Simulation summary

r2SCAN molecular dynamics gives a recoiling Si atom in SiC (P63mc) (4H polytype, on one of the polytype's inequivalent sites, bonded to 4 C, 192-atom cell at 0 K, kicked about 3° off [000-1], 68° from pointing at a bonded neighbour, on a line that passes 0.2 Å from the C atom 3.1 Å ahead, one trajectory after a recoil of 88.7 eV) a number of carbon vacancies remaining of 0.00, a number of silicon vacancies remaining of 1, a total number of atoms left in interstitial, off-lattice or antisite positions of 5, a number of replacement atoms (excluding antisites) of 2 and a final displacement of the primary knock-on atom of 5.1 angstrom.